Within r²SCAN+U, sarcopside-type Ni3P2O8 in P2_1/c, #14 is found to have a magnetic moment of 0.15 μB/atom.